DFT results

When the band of the twist of CH2 bonded to two C (mixed with the twist of CH2 bonded to C and Si; one mode per cell) at the reacting site before the step O-H* + O-Si(nPr)Cl2* → (O)2Si(nPr)Cl* + HCl (earlier: Si(nPr)Cl3 binds at O-H and loses Cl as HCl) on amorphous SiO2 with 4.1 OH per nm² (1.5 nm² cell) is calculated with rev-vdW-DF2 (remark: such values missed their lab check in r2SCAN+rVV10; one small patch, and a learned potential made the glass), the harmonic wavenumber is 1285 cm⁻¹.
We ran r2SCAN+rVV10 on the band of the bend of CH bonded to two C and Mo (the 3rd highest in wavenumber of 3 such; 2 modes per cell) at the reacting site after the step C5H5* → C5H4* + H* (earlier: Cp is adsorbed alone) on pristine Mo(110) slab (1.1 nm² supercell) (remark: such values missed their lab check in r2SCAN+rVV10; the product may have lower forms) and found that its harmonic vibrational frequency (intensity-weighted average) is 805 cm⁻¹.
We ran PBEsol on the band of the wag of NH2 bonded to Hf and Si (the lower in wavenumber of 2 such; one mode per cell) at the reacting site before the step N-HfCl(NH2)2* + NH3 → N-Hf(NH2)3* + HCl (earlier: HfCl4 binds at N-H and loses Cl as HCl, then NH3 replaces the grafted group's Cl with NH2, releasing HCl (twice)) on β-Si$_3$N$_4$(0001) with surface densities of 6.0 nm⁻² for NH$_2$ and 6.0 nm⁻² for NH (1.5 nm² supercell) (remark: such values missed their lab check in r2SCAN+rVV10) and found that its harmonic wavenumber is 821 cm⁻¹.
We ran r2SCAN on Be on Ga's site next to P on N's site in wurtzite GaN [P63mc] (charge +1, C1 symmetry, local vibrational mode: the highest of 8) and found that its harmonic wavenumber is 838 cm⁻¹.
When the band of the antisymmetric deformation of GeH3 bonded to Ge (4 modes per cell) at the reacting site after the step Ge2H6(g) → GeH3* + GeH3* (at two bonded surface atoms (bare Ge and bare Ge)) on otherwise H-covered Si(110) (1.3 nm² cell) is calculated with PBEsol (remark: the product may have lower forms), the harmonic vibrational frequency (intensity-weighted average) is 831 cm⁻¹.
When the band of the O-H stretch of OH bonded to Ga and In (one mode per cell) at the reacting site before the step O-H* + ZnEt2 → O-ZnEt* + C2H6 on amorphous InGaZnO$_4$ with 6.9 OH/nm² (1.2 nm² supercell) is calculated with PBEsol (remark: such values missed their lab check in r2SCAN+rVV10; one small patch, and a learned potential made the glass), the harmonic wavenumber is 3700 cm⁻¹.
When Ge on Zr's site next to N on O's site in monoclinic ZrO2 [P21/c] (charge +4, at a 3-fold site of O, C1 symmetry, local vibrational mode: the 2nd highest of 2, mainly a stretch of O-N) is calculated with RPBE at r2SCAN's lattice (remark: its lab check passed, but had no case like this), the harmonic wavenumber is 1002 cm⁻¹.
When the band of the rock of CH3 bonded to N (mixed with the antisymmetric deformation of CH3 bonded to N; the highest in wavenumber of 3 such; 4 modes per cell) at the reacting site after the step Ti(NMe2)4 → Ti(NMe2)3* + NMe2* on pristine Ru(0001) slab (1.0 nm² supercell) is calculated with r2SCAN+rVV10 (remark: such values missed their lab check in r2SCAN+rVV10; the product may have lower forms), the harmonic vibrational frequency (intensity-weighted average) is 1255 cm⁻¹ and the harmonic vibrational frequency upon H-to-D isotopic substitution is 1177 cm⁻¹.
We ran RPBE at r2SCAN's lattice on a B–Mg defect pair (BAl–MgAl) in wurtzite AlN [P6$_3$mc] (charge 0, Cs symmetry, local vibrational mode: the 2nd highest of 3) (remark: may lie within the host's longitudinal optical band) and found that its harmonic wavenumber is 938 cm⁻¹.
We ran PBEsol at r2SCAN's lattice on a P–H defect pair ($\mathrm{P_{Te}}$–$\mathrm{H_{i}}$) in zinc-blende ZnTe (charge 0, C3v symmetry, local vibrational mode: the 2nd highest of 7 found about its light atoms, a bend or wag of H across its bond to P, 2-fold degenerate) (remark: the defect has a further local mode, which wasn't calculated) and found that its vibrational wavenumber in the harmonic approximation using a cell with 64 sites and a single k point is 513 cm⁻¹.